First-principles data

hexagonal MgO2Ti in P-6m2 by r2SCAN -> density ρ 4.56 g/cm3, energy above the lowest-energy combination of other phases 177 meV per atom, E_coh 5.73 eV atom⁻¹
orthorhombic InN2OSc4Sr in Cmcm by r2SCAN -> density ρ 4.55 g/cm3, energy above the lowest-energy combination of other phases 101 meV per atom, E_coh 5.44 eV atom⁻¹, DOS(EF) 0.33 per eV per atom
tetragonal HgNb3 in P4/nmm by r2SCAN -> density ρ 10.55 g/cm3, energy above the lowest-energy combination of other phases 83 meV per atom, E_coh 4.86 eV atom⁻¹, DOS(EF) 0.64 per eV per atom
monoclinic K2S3SbSe2V in P21 by r2SCAN+rVV10 -> density ρ 3.23 g/cm3, E_coh 3.68 eV atom⁻¹
ZnHf3N2 in P63/mmc by r2SCAN -> density ρ 12.31 g/cm3, energy above the lowest-energy combination of other phases 103 meV per atom, E_coh 6.37 eV atom⁻¹, DOS(EF) 0.53 per eV per atom
trigonal C2HfSc3 in P3m1 by r2SCAN -> density ρ 5.43 g/cm3, energy above the lowest-energy combination of other phases -6 meV per atom, E_coh 6.27 eV atom⁻¹, DOS(EF) 0.24 per eV per atom
orthorhombic O2Ti in Pmmm by r2SCAN -> density ρ 3.98 g/cm3, energy above the lowest-energy combination of other phases 66 meV per atom, E_coh 6.72 eV atom⁻¹; vs measured: O2Ti (rutile, P42/mnm): cohesive energy = 6.63 eV per atom; O2Ti (tetragonal): density = 4.25 g/cm³ (theoretical (fully dense))
CdMoTeO6 in P-421m by r2SCAN -> density ρ 5.62 g/cm3, energy above the lowest-energy combination of other phases 0 meV per atom, E_coh 4.53 eV atom⁻¹; vs measured: density = 5.682 g/cm³ (tetragonal, X-ray density from lattice parameters)
Cs6Ga13Ge13As8 in F-43m by r2SCAN+rVV10 -> density ρ 5.56 g/cm3, energy above the lowest-energy combination of other phases 20 meV per atom, E_coh 3.34 eV atom⁻¹, DOS(EF) 0.07 per eV per atom
orthorhombic BWZn in Cmcm by r2SCAN -> density ρ 12.35 g/cm3, energy above the lowest-energy combination of other phases 150 meV per atom, E_coh 5.31 eV atom⁻¹, DOS(EF) 0.31 per eV per atom
monoclinic Cl8GdH32MgN16Zn2 in C2/m by r2SCAN+rVV10 -> density ρ 2.41 g/cm3, energy above the lowest-energy combination of other phases 178 meV per atom, E_coh 3.40 eV atom⁻¹
TbIr2Si2 in P4/nmm by r2SCAN -> density ρ 12.00 g/cm3, energy above the lowest-energy combination of other phases 29 meV per atom, DOS(EF) 0.44 per eV per atom
trigonal Au14Ba13Bi14 in P-3 by r2SCAN -> density ρ 8.93 g/cm3, energy above the lowest-energy combination of other phases 24 meV per atom, E_coh 3.46 eV atom⁻¹, DOS(EF) 0.17 per eV per atom
AgVF6 in C2/m by r2SCAN -> density ρ 3.93 g/cm3, energy above the lowest-energy combination of other phases 9 meV per atom, E_coh 4.15 eV atom⁻¹
rhombohedral GeSe by r2SCAN+rVV10 -> density ρ 5.49 g/cm3, energy above the lowest-energy combination of other phases 54 meV per atom, E_coh 3.57 eV atom⁻¹; vs measured: GeSe (Pnma): cohesive energy = 642 kJ/mol (heats of formation); GeSe (orthorhombic, Pnma): density = 5.6 g/cm³ (298 K)
monoclinic AlO4W in C2/m by r2SCAN+U -> density ρ 7.67 g/cm3, energy above the lowest-energy combination of other phases -18 meV per atom; vs measured: density = 7.69 g/cm³ (single crystal)